Relaxed structures from a DFT study of these cases:
- solid Cr(C11H11)2 (C11H11 has SMILES Cc1ccc(C)[c-]2cccc12); molecular crystal
- gaseous Cr(C11H11)2 (C11H11 has SMILES Cc1ccc(C)[c-]2cccc12)

They can include metastable forms, forms that only their symmetry keeps from distorting, and reference structures, such as a clean host or a free molecule. Many lattices were held, and may come from another functional.

The crystal (Cr(C11H11)2, net moment 8 μB), relaxed in rev-vdW-DF2 with the lattice free:
{"group": "Cc", "cell": {"a": 15.351, "b": 18.15, "c": 12.554, "beta": 109.83}, "sites": [["C", "4a", 0.0071, 0.153, 0.9678], ["C", "4a", 0.0094, 0.4945, 0.6587], ["C", "4a", 0.0112, 0.1279, 0.3512], ["C", "4a", 0.0132, 0.2185, 0.6566], ["C", "4a", 0.0253, 0.0205, 0.1974], ["C", "4a", 0.0395, 0.4003, 0.8126], ["C", "4a", 0.05, 0.2682, 0.5926], ["C", "4a", 0.052, 0.2481, 0.1208], ["C", "4a", 0.0532, 0.0998, 0.921], ["C", "4a", 0.0549, 0.0281, 0.6252], ["C", "4a", 0.0775, 0.3812, 0.455], ["C", "4a", 0.0776, 0.196, 0.0514], ["C", "4a", 0.0994, 0.1097, 0.3539], ["C", "4a", 0.1044, 0.4966, 0.1917], ["C", "4a", 0.1072, 0.0546, 0.2767], ["C", "4a", 0.1254, 0.2915, 0.2073], ["C", "4a", 0.1369, 0.4116, 0.8441], ["C", "4a", 0.1423, 0.2924, 0.61], ["C", "4a", 0.1515, 0.111, 0.9714], ["C", "4a", 0.1535, 0.3481, 0.5405], ["C", "4a", 0.1547, 0.0249, 0.6615], ["C", "4a", 0.1668, 0.4629, 0.7827], ["C", "4a", 0.1669, 0.1696, 0.0536], ["C", "4a", 0.1856, 0.1441, 0.4338], ["C", "4a", 0.1864, 0.0272, 0.253], ["C", "4a", 0.2016, 0.3692, 0.9414], ["C", "4a", 0.2215, 0.2575, 0.7013], ["C", "4a", 0.3398, 0.3804, 0.3636], ["C", "4a", 0.3518, 0.4971, 0.6181], ["C", "4a", 0.3836, 0.0861, 0.201], ["C", "4a", 0.3887, 0.2276, 0.0152], ["C", "4a", 0.3896, 0.2847, 0.5199], ["C", "4a", 0.3908, 0.1443, 0.2822], ["C", "4a", 0.4058, 0.1081, 0.8437], ["C", "4a", 0.4114, 0.3366, 0.4522], ["C", "4a", 0.4136, 0.2797, 0.1072], ["C", "4a", 0.4309, 0.4066, 0.7752], ["C", "4a", 0.4354, 0.4594, 0.6978], ["C", "4a", 0.4426, 0.0368, 0.5632], ["C", "4a", 0.4586, 0.2436, 0.603], ["C", "4a", 0.4724, 0.1985, 0.0045], ["C", "4a", 0.4756, 0.0579, 0.2201], ["C", "4a", 0.4869, 0.1537, 0.3485], ["C", "4a", 0.487, 0.141, 0.9348], ["Cr", "4a", 0.099, 0.0792, 0.0998], ["Cr", "4a", 0.4624, 0.1751, 0.1731], ["H", "4a", 0.0026, 0.1701, 0.4093], ["H", "4a", 0.0106, 0.0626, 0.5575], ["H", "4a", 0.0144, 0.3055, 0.915], ["H", "4a", 0.0198, 0.0582, 0.858], ["H", "4a", 0.0531, 0.1844, 0.7279], ["H", "4a", 0.0911, 0.4258, 0.4041], ["H", "4a", 0.0959, 0.3274, 0.2569], ["H", "4a", 0.1324, 0.4574, 0.1455], ["H", "4a", 0.1644, 0.3262, 0.1668], ["H", "4a", 0.1693, 0.1873, 0.4854], ["H", "4a", 0.1766, 0.2548, 0.2667], ["H", "4a", 0.1828, 0.3102, 0.9369], ["H", "4a", 0.1983, 0.3897, 0.0229], ["H", "4a", 0.1986, 0.0581, 0.6283], ["H", "4a", 0.2042, 0.0818, 0.9475], ["H", "4a", 0.2168, 0.2685, 0.7856], ["H", "4a", 0.2203, 0.1969, 0.692], ["H", "4a", 0.2235, 0.368, 0.5524], ["H", "4a", 0.2279, 0.1689, 0.3874], ["H", "4a", 0.2305, 0.1023, 0.4902], ["H", "4a", 0.2339, 0.1911, 0.106], ["H", "4a", 0.2412, 0.4725, 0.8046], ["H", "4a", 0.2581, 0.0429, 0.2967], ["H", "4a", 0.2716, 0.3773, 0.374], ["H", "4a", 0.2738, 0.3738, 0.9442], ["H", "4a", 0.2876, 0.4789, 0.6308], ["H", "4a", 0.2888, 0.2781, 0.7008], ["H", "4a", 0.3168, 0.2754, 0.5097], ["H", "4a", 0.3185, 0.2126, 0.963], ["H", "4a", 0.3199, 0.0658, 0.1388], ["H", "4a", 0.3319, 0.3601, 0.2777], ["H", "4a", 0.3336, 0.1744, 0.2944], ["H", "4a", 0.3449, 0.4865, 0.529], ["H", "4a", 0.3488, 0.0949, 0.8755], ["H", "4a", 0.3577, 0.4426, 0.1296], ["H", "4a", 0.3604, 0.4388, 0.3659], ["H", "4a", 0.3629, 0.3903, 0.7779], ["H", "4a", 0.3654, 0.3131, 0.1331], ["H", "4a", 0.3768, 0.1475, 0.7734], ["H", "4a", 0.3969, 0.0008, 0.9992], ["H", "4a", 0.397, 0.0718, 0.5935], ["H", "4a", 0.4253, 0.0575, 0.8093], ["H", "4a", 0.4372, 0.204, 0.6551], ["H", "4a", 0.4784, 0.0725, 0.5205]]}

A free molecule (22 C, 1 Cr and 22 H atoms, net moment 2 μB), relaxed in rev-vdW-DF2:
45
pbc="F F F"
H -1.623 3.311 -0.379
H -1.866 1.912 -2.399
H 1.805 0.863 -3.121
H 2.063 2.596 -1.379
H -0.747 2.175 2.905
H -2.489 2.475 2.849
H -1.375 3.582 2.005
H -2.081 -0.208 -3.497
H -3.112 -1.328 -2.566
H -1.362 -1.589 -2.627
H 1.469 -1.421 -3.816
H 0.732 -2.519 -2.617
H 2.488 -2.5 -2.828
H 2.216 3.297 0.908
H 3.147 2.134 1.891
H 1.39 2.239 2.082
H -1.774 -2.854 2.41
H 1.52 -2.956 2.46
H -1.513 -0.302 3.286
H -2.025 -2.8 -0.297
H 1.354 -3.362 -0.215
H 1.89 -0.297 2.893
C -1.707 2.227 -0.26
C -1.851 1.424 -1.421
C 1.828 0.554 -2.072
C 1.98 1.55 -1.071
C -1.673 1.689 1.012
C -1.969 0.048 -1.358
C 1.713 -0.789 -1.767
C 2.025 1.244 0.276
C -1.563 2.528 2.251
C -2.139 -0.808 -2.578
C 1.592 -1.856 -2.814
C 2.204 2.286 1.339
C -1.762 -1.965 1.785
C 1.58 -2.187 1.695
C -1.653 -0.608 2.252
C -1.911 -1.934 0.351
C 1.522 -2.405 0.274
C 1.793 -0.779 1.922
C -1.785 0.27 1.123
C -1.938 -0.552 -0.064
C 1.747 -1.149 -0.386
C 1.908 -0.132 0.638
Cr -0.048 -1.105 0.926

A free molecule (22 C, 1 Cr and 22 H atoms, net moment 2 μB), relaxed in rev-vdW-DF2:
45
pbc="F F F"
H 2.788 -1.675 1.462
H 0.942 -1.809 3.097
H 1.587 1.954 2.525
H 3.036 2.062 0.528
H 2.526 -0.854 -1.967
H 2.692 -2.616 -1.89
H 3.633 -1.586 -0.776
H -2.534 -1.269 2.435
H -1.4 -1.902 3.66
H -2.245 -3.01 2.547
H -0.554 1.782 3.583
H -1.786 0.901 2.641
H -1.816 2.671 2.688
H 3.378 2.028 -1.857
H 2.119 3.002 -2.662
H 2.103 1.242 -2.828
H -2.555 -1.829 -2.698
H -3.038 1.473 -2.399
H 0.149 -1.734 -2.978
H -3.129 -1.882 -0.05
H -3.065 1.549 0.32
H -0.463 1.653 -3.223
C 1.762 -1.747 1.09
C 0.7 -1.82 2.03
C 1.121 1.931 1.537
C 1.954 1.989 0.388
C 1.543 -1.762 -0.274
C -0.624 -1.907 1.645
C -0.256 1.844 1.448
C 1.446 1.959 -0.896
C 2.659 -1.701 -1.273
C -1.753 -2.026 2.626
C -1.143 1.797 2.655
C 2.31 2.061 -2.118
C -1.829 -1.807 -1.889
C -2.167 1.553 -1.753
C -0.395 -1.772 -2.037
C -2.132 -1.866 -0.484
C -2.182 1.608 -0.312
C -0.803 1.679 -2.19
C 0.19 -1.851 -0.719
C -0.895 -1.919 0.244
C -0.826 1.811 0.14
C 0.028 1.863 -1.034
Cr -1.074 -0.068 -0.979

A free molecule (22 C, 1 Cr and 22 H atoms, net moment 2 μB), relaxed in rev-vdW-DF2:
45
pbc="F F F"
H -2.074 1.495 2.509
H -2.12 2.999 0.549
H 1.637 2.786 1.545
H 1.72 0.919 3.16
H -0.995 -1.874 2.569
H -2.765 -1.916 2.55
H -1.917 -0.675 3.512
H -1.995 3.406 -1.825
H -2.93 2.163 -2.698
H -1.165 2.162 -2.799
H 1.613 3.66 -0.686
H 0.924 2.566 -1.914
H 2.681 2.735 -1.775
H 1.794 -1.432 3.693
H 2.94 -2.26 2.606
H 1.204 -2.549 2.432
H -1.358 -2.987 -2.518
H 1.918 -2.501 -2.678
H -1.534 -3.089 0.194
H -1.536 -0.391 -3.279
H 1.828 0.206 -2.924
H 1.894 -3.111 -0.037
C -2.008 1.057 1.509
C -2.032 1.921 0.382
C 1.72 1.765 1.163
C 1.765 0.691 2.091
C -1.904 -0.316 1.386
C -1.948 1.449 -0.914
C 1.776 1.564 -0.203
C 1.865 -0.628 1.691
C -1.895 -1.237 2.568
C -2.011 2.346 -2.115
C 1.746 2.693 -1.19
C 1.952 -1.77 2.66
C -1.471 -2.134 -1.852
C 1.871 -1.786 -1.86
C -1.58 -2.189 -0.415
C -1.596 -0.76 -2.257
C 1.84 -0.35 -1.989
C 1.889 -2.108 -0.458
C -1.816 -0.848 0.065
C -1.834 0.037 -1.086
C 1.881 0.217 -0.662
C 1.92 -0.881 0.288
Cr 0.107 -1.046 -0.99
